Formula	Space group	Case	Method	Result
MgHgSn2O6	R3	-	r²SCAN	energy of formation -1.78 eV per atom
MgHf3N4	Pm-3m, no. 221	-	HISS+SOC	Poisson's ratio (Hill average) 0.211; longitudinal speed of sound in a polycrystal 6.847 km/s; transverse speed of sound in a polycrystal 4.144 km/s; elastic Debye temperature 610.1 K
MgLaNi2Bi2	P-3m1, no. 164	-	PET-OMat-S (machine-learned potential)	lowest optical phonon at the zone centre (negative if imaginary) 53.04 cm⁻¹
Fe3GaN	Cmcm, no. 63	-	r²SCAN	density of states within about 0.2 eV of the Fermi level 0.671 states/eV per atom; spin polarisation near the Fermi level -37.37 %; largest spin moment on one atom 2.379 μB
KScBi2O6	R3, no. 146	-	SevenNet-0 (machine-learned potential)	bulk modulus 87 GPa
BaAg2SiTe3Se	Cmm2, no. 35	-	WC	volume 29.1 Å³ per atom
CuGa2PSe2	I-4m2, no. 119	-	r²SCAN	energy of formation -0.55 eV per atom
Y2Ga2Se	R-3m	-	LAK	density of states within about 0.2 eV of the Fermi level 0.211 states/eV per atom
HfRhSn	Pnma, no. 62	-	r²SCAN	bulk modulus 132 GPa
In4AlPAs4	Cm	+2% biaxial strain in the (001) plane	HSE	calculated smallest direct gap 0.805 eV
Nb3Zr3VBi2	P-62m, no. 189	-	HSE	density of states within about 0.2 eV of the Fermi level 0.689 states/eV per atom
V3In2	R-3m, no. 166	at 2 GPa	WC	density of states within about 0.2 eV of the Fermi level 0.898 states/eV per atom
C5FeO5	C2/c	at 2 GPa	HSE06+D3	calculated smallest direct gap 4.822 eV
Tl3GaAlSb5	Imm2	+1.6% biaxial strain in the (010) plane, other dimensions held	BLYP	density of states within about 0.2 eV of the Fermi level 0.080 states/eV per atom
SnSbSe2	P21/m, no. 11	(001) in-plane biaxial strain of -0.5%	HSE	density of states within about 0.2 eV of the Fermi level 0.157 states/eV per atom
NaLi2Rh3S6	R-3, no. 148	+1.6% [0001] uniaxial strain, lateral dimensions fixed	vdW-DF-cx	calculated band gap 0.93 eV